Calculated properties

Formula & Case & Theory & Remark & Binding energy E$_b$ vs. H_i located 7.9 Å into the Si (E$_F$ at mid-gap of Si, positive = bound) [eV] \\
\hline
H-decorated B_Si near the (001) Si–HfO$_2$ interface & depth 0.0 Å into a-HfO$_2$ above interface 1, the upper Si(001) face & HSE06 & one site in one model; includes a wider rearrangement of the stack; the passivant doesn't stay bonded at the defect; binding against interstitial H probably comes from the glass's unlike sites, not an attraction; not checked against measurements & 2.00 \\